| Compound | Symmetry | Functional | Remark | Formation energy [eV/atom] |
|---|---|---|---|---|
| Ga3NP2 | C222 | DFT-r2SCAN | - | -0.38 |
| Ag2CuSn | Pmmm, #47 | PET-OMat-S (machine-learned potential) | - | 0.06 |
| RbInO2 | R3m, #160 | TM | - | -1.66 |
| Rb2Na2SeTe | P4mm, #99 | r²SCAN+D3(BJ) | - | -1.28 |
| Mg2SiSeS3 | P1 | PET-OMAD-S (machine-learned potential) | - | -1.02 |
| NaAgGe2H6 | Pm, #6 | DFT-PBEsol | - | 0.09 |
| AgCoB | P4/nmm, #129 | DFT-HSE06 | doubtful: it includes the strain energy of another functional's geometry | 0.29 |
| Mo2PtNi | P4/mmm, #123 | DFT-HSE06 | doubtful: it includes the strain energy of another functional's geometry | -0.07 |
| Mg2Cu3Sb | P-3m1, #164 | optPBE-vdW | - | -0.03 |
| Na2ThP2 | P-3m1 | DFT-r2SCAN | - | -1.05 |
| Ta2Zr5 | I4/mmm, #139 | DFT-HSE06 | - | 0.11 |
| Mg2MoO5 | Cmcm, #63 | DFT-PBEsol | - | -2.37 |